DFT results

Formula; Space group; Method; Elastic Debye temperature [K]
triclinic Ba4Y3BiO10; P1; PBEsol; 224.7
CsKNa2S2; P4mm; PBEsol; 213.3